{"formula": "yttrium orthovanadate (YVO4)", "sg": "I41/amd", "case": "-4.5% (001) biaxial strain", "xc": "TM", "strain energy Es [meV atom⁻¹]": 49.83, "average in-plane normal stress (+ tensile, − compressive) [GPa]": -13.99}
{"formula": "Na2LiInBr2Cl4", "sg": "P1", "case": "ε_[100] = -1.6%, uniaxial", "xc": "DFT-LDA", "strain energy Es [meV atom⁻¹]": 0.653, "σ (uniaxial, tension positive) [GPa]": -0.538}
{"formula": "SiGe4C", "sg": "P3m1", "case": "ε_[1-100] = +2.25%, uniaxial", "xc": "HISS", "strain energy Es [meV atom⁻¹]": 4.637, "σ (uniaxial, tension positive) [GPa]": 3.622}
{"formula": "L12 Pd3Sn", "case": "(111) in-plane biaxial strain of +1.5%, no out-of-plane cell relaxation", "xc": "DFT (PBEsol)", "strain energy Es [meV atom⁻¹]": 8.567, "average in-plane normal stress (+ tensile, − compressive) [GPa]": 5.614}
{"formula": "red lead (Pb3O4)", "sg": "Pbam", "case": "(100) in-plane biaxial strain of +1.5%, no out-of-plane cell relaxation", "xc": "DFT-LDA", "strain energy Es [meV atom⁻¹]": 3.462, "average in-plane normal stress (+ tensile, − compressive) [GPa]": 2.512}
{"formula": "Sn6STe5", "sg": "P-3m1", "case": "-3% biaxial strain in the (10-10) plane", "xc": "r2SCAN meta-GGA", "strain energy Es [meV atom⁻¹]": 12.78, "average in-plane normal stress (+ tensile, − compressive) [GPa]": -2.029}
{"formula": "ordered In0.5Al0.5P0.75As0.25", "sg": "R3m", "case": "(0001) in-plane biaxial strain of +3%, no out-of-plane cell relaxation", "xc": "DFT (PBEsol)", "strain energy Es [meV atom⁻¹]": 21.39, "average in-plane normal stress (+ tensile, − compressive) [GPa]": 4.561}
{"formula": "Mo4W5", "sg": "P-3m1", "case": "+4.5% [1-100]/[0001] shear strain", "xc": "r2SCAN+rVV10+SOC", "remark": "doubtful", "strain energy Es [meV atom⁻¹]": 15.38}
{"formula": "HfSSe", "sg": "P3m1", "case": "+1% biaxial strain in the (0001) plane", "xc": "rVV10", "strain energy Es [meV atom⁻¹]": 2.153, "average in-plane normal stress (+ tensile, − compressive) [GPa]": 1.401}
{"formula": "CuAuSn", "sg": "I4/mmm", "case": "+4.5% uniaxial strain along [110]", "xc": "DFT (PBEsol)", "remark": "doubtful", "strain energy Es [meV atom⁻¹]": 7.180}
{"formula": "ScInS3", "sg": "P21/m", "case": "ε_[010] = +1.5%, uniaxial", "xc": "DFT-LDA", "strain energy Es [meV atom⁻¹]": 1.273, "σ (uniaxial, tension positive) [GPa]": 1.145}
{"formula": "BeZn3Te4", "sg": "P-4m2", "case": "(100) in-plane biaxial strain of +2.4%, no out-of-plane cell relaxation", "xc": "OFR2", "strain energy Es [meV atom⁻¹]": 10.99, "average in-plane normal stress (+ tensile, − compressive) [GPa]": 2.833}
{"formula": "Sc4La3BiO12", "sg": "P1", "case": "-1% biaxial strain in the (001) plane", "xc": "DFT (PBEsol)", "strain energy Es [meV atom⁻¹]": 1.844, "average in-plane normal stress (+ tensile, − compressive) [GPa]": -2.265}
{"formula": "ordered MgS0.5Se0.5", "sg": "R-3m", "case": "+1% (0001) biaxial strain", "xc": "optB88-vdW", "strain energy Es [meV atom⁻¹]": 1.304, "average in-plane normal stress (+ tensile, − compressive) [GPa]": 1.418}
{"formula": "In2Al2NP3", "sg": "Amm2", "case": "(001) in-plane biaxial strain of -4.5%, no out-of-plane cell relaxation", "xc": "r2SCAN meta-GGA", "strain energy Es [meV atom⁻¹]": 56.09, "average in-plane normal stress (+ tensile, − compressive) [GPa]": -10.96}
{"formula": "In3Ga2As5", "sg": "R3m", "case": "+1.5% biaxial strain in the (0001) plane", "xc": "DFT (PBEsol)", "strain energy Es [meV atom⁻¹]": 4.349, "average in-plane normal stress (+ tensile, − compressive) [GPa]": 1.744}
{"formula": "PdAl2", "sg": "Fm-3m", "case": "+6.75% [110]/[001] shear strain", "xc": "EAM (force field)", "strain energy Es [meV atom⁻¹]": -9.918, "σ_shear [GPa]": -2.174}
{"formula": "Ti3GaC", "sg": "Cmcm", "case": "-2.4% uniaxial strain along [001]", "xc": "MACE-MPA-0 (machine-learned potential)", "strain energy Es [meV atom⁻¹]": 4.505, "σ (uniaxial, tension positive) [GPa]": -4.150}
{"formula": "Mg4SnSe2Te3", "sg": "R3m", "case": "+1% (0001) biaxial strain", "xc": "DFT (PBEsol)", "strain energy Es [meV atom⁻¹]": 1.425, "average in-plane normal stress (+ tensile, − compressive) [GPa]": 0.914}
{"formula": "B1 yttrium nitride", "case": "ε_[001] = -3%, uniaxial", "xc": "TM", "strain energy Es [meV atom⁻¹]": 14.71, "σ (uniaxial, tension positive) [GPa]": -11.13}
{"formula": "Rb2TeO2F4", "sg": "I4/m", "case": "-2.4% axial strain along [001] at fixed cross-section", "xc": "DFT (PBEsol)", "strain energy Es [meV atom⁻¹]": 0.814, "σ (uniaxial, tension positive) [GPa]": -0.550}
{"formula": "TiRh3", "sg": "Pm-3m", "case": "+3% uniaxial strain along [001]", "xc": "PET-OMAD-S (machine-learned potential)", "strain energy Es [meV atom⁻¹]": 8.992, "σ (uniaxial, tension positive) [GPa]": 7.014}
{"formula": "CdI2-type silicon disulfide", "case": "+2.4% [11-20]/[0001] shear strain", "xc": "optB88-vdW", "strain energy Es [meV atom⁻¹]": 0.364, "σ_shear [GPa]": 0.253}
{"formula": "scheelite-type barium tungstate", "case": "(001) in-plane biaxial strain of +3%, no out-of-plane cell relaxation", "xc": "PET-OMat-S (machine-learned potential)", "strain energy Es [meV atom⁻¹]": 11.88, "average in-plane normal stress (+ tensile, − compressive) [GPa]": 3.259}
{"formula": "ordered Mg0.5Hg0.25Zn0.25Te", "sg": "Pmm2", "case": "+0.8% (100) biaxial strain", "xc": "r2SCAN+D3(BJ)", "strain energy Es [meV atom⁻¹]": 0.946, "average in-plane normal stress (+ tensile, − compressive) [GPa]": 0.586}
{"formula": "Ba3Ti2S6", "sg": "I4/mmm", "case": "+1% biaxial strain in the (001) plane", "xc": "r2SCAN meta-GGA", "remark": "doubtful", "strain energy Es [meV atom⁻¹]": 2.111, "average in-plane normal stress (+ tensile, − compressive) [GPa]": 1.287}
{"formula": "K2Ca2BiAs", "sg": "P4mm", "case": "+1.5% (001) biaxial strain", "xc": "DFT-LDA", "strain energy Es [meV atom⁻¹]": 1.576, "average in-plane normal stress (+ tensile, − compressive) [GPa]": 0.478}
{"formula": "YScO4", "sg": "Cm", "case": "+2% biaxial strain in the (010) plane", "xc": "DFT-LDA", "strain energy Es [meV atom⁻¹]": 6.635, "average in-plane normal stress (+ tensile, − compressive) [GPa]": 4.899}
{"formula": "Ti3Mo2Si2C7", "sg": "R3m", "case": "-0.75% (0001) biaxial strain", "xc": "DFT (PBEsol)", "strain energy Es [meV atom⁻¹]": 1.408, "average in-plane normal stress (+ tensile, − compressive) [GPa]": -2.369}
{"formula": "ordered KNa0.5Li0.5S0.5Se0.5", "sg": "Pmm2", "case": "+1% (100) biaxial strain", "xc": "r2SCAN+D3(BJ)", "strain energy Es [meV atom⁻¹]": 0.874, "average in-plane normal stress (+ tensile, − compressive) [GPa]": 0.555}
{"formula": "cadmium germanium phosphide chalcopyrite", "case": "(110) in-plane biaxial strain of -3%, no out-of-plane cell relaxation", "xc": "MACE-MPA-0 (machine-learned potential)", "strain energy Es [meV atom⁻¹]": 21.27, "average in-plane normal stress (+ tensile, − compressive) [GPa]": -5.266}
{"formula": "brownmillerite Sr2In2O5", "sg": "Ima2", "case": "ε_[100] = -0.8%, uniaxial", "xc": "PET-MAD-S 1.6 (machine-learned potential)", "strain energy Es [meV atom⁻¹]": 0.326, "σ (uniaxial, tension positive) [GPa]": -0.841}